Computed values

crystal  symmetry  case  theory  remark  substitution energy [eV]
As2W  C2/m  antimony at the arsenic position (8-fold site), sublattice concentration 1/24  PET-MAD-S 1.6 (machine-learned potential)  -  0.59
ordered W0.25Mo0.75Se1.5Te0.5  Cm  arsenic at the selenium position (site 1 of 3), sublattice concentration 1/12  r2SCAN+rVV10  -  1.43
Ba3LiO9Ta2  P-3m1  zirconium at the tantalum position, sublattice concentration 1/6  r2SCAN  doubtful  2.03
ordered Hf0.2Ti0.8N  I4/mmm  tantalum at the hafnium position, sublattice concentration 1/5  MACE-MPA-0 (machine-learned potential)  -  1.52
Cu2CdGeSe2Te2  Fmm2  Bi substituting for Te, 1 in 8  PBEsol  -  1.15
MgCdZn2Se4  I-42m  Br substituting for Se, 1 in 16  LDA  doubtful: it includes the strain energy of another functional's geometry  0.83
β-Cl3NY2  -  bromine at the chlorine position (site 2 of 3), sublattice concentration 1/18  SCAN+rVV10  doubtful: it includes the strain energy of another functional's geometry  0.65
ordered Sn0.5GeSi1.5N4  R-3m  arsenic at the nitrogen position (next to 1 Ge and 3 Si), sublattice concentration 1/16  AM05  doubtful: it includes the strain energy of another functional's geometry  4.00
ordered Sn0.3125Ge0.4375Si0.25  P3m1  antimony at the tin position (next to 3 Si and 1 Sn), sublattice concentration 1/15  PBEsol  -  0.66
AgBaS2SeY  Cmcm  bromine at the selenium position, sublattice concentration 1/6  PET-OMat-S (machine-learned potential)  -  0.40
Ag2TeSe4  Pbam  Sb substituting for Se (2-fold site), 1 in 16  HSE06  doubtful: the cells may differ in a second way, such as a distortion that only some of them made, so their differences needn't come from the stated change  -0.55
HgZn2S3  P21  Bi substituting for Hg, 1 in 4  r2SCAN  -  1.22
Ti5TaAl6  Cmmm  Zr substituting for Ti (next to 8 Al, 1 Ta and 3 Ti), 1 in 15  r2SCAN+D3(BJ)-ATM  -  0.13
GeTi5  C2/m  tantalum at the titanium position (site 1 of 3), sublattice concentration 1/30  r2SCAN+SOC  doubtful: it includes the strain energy of another functional's geometry  0.53
HfZrSn2S8  C2/m  Se substituting for S (next to 1 Hf, 1 Sn and 1 Zr), 1 in 16  r2SCAN  -  0.29
Mn3Pd4Zn  I4/mmm  indium at the zinc position, sublattice concentration 1/4  optPBE-vdW  doubtful: it includes the strain energy of another functional's geometry  0.25
Al3AsGa3P5  P2  zinc at the aluminum position (next to 1 As and 3 P), sublattice concentration 1/6  r2SCAN+rVV10  -  1.52
Al2Ca3P4  C2/c  arsenic at the phosphorus position (6-fold site), sublattice concentration 1/16  MACE-MPA-0 (machine-learned potential)  -  0.37
Co5Sn7  I4mm  iron at the cobalt position (9-fold site), sublattice concentration 1/15  SevenNet-l3i5 (machine-learned potential)  -  0.21
Ni6Se2Sn  Cm  indium at the tin position, sublattice concentration 1/4  r2SCAN  -  0.17
CoSe  -  sulfur at the selenium position in a sheet, sublattice concentration 1/18  PET-OMat-S (machine-learned potential)  -  -0.43
Co2Nb  Fd-3m  gold at the niobium position, sublattice concentration 1/8  PET-OMat-S (machine-learned potential)  -  0.37
1T-SiTe2  -  rhenium at the silicon position, sublattice concentration 1/9  HSE06  doubtful: it includes the strain energy of another functional's geometry  0.00
tetragonal STl  I4/mcm  zinc at the thallium position (4-fold site), sublattice concentration 1/16  PBEsol  -  -0.64